Ag$_3$VS$_4$ (C2/c) was studied in DFT-r2SCAN, where its mean Bader charge (Ag) equals 0.47 e, its mean Bader charge (V) equals 1.59 e and its mean Bader charge (S) equals -0.75 e.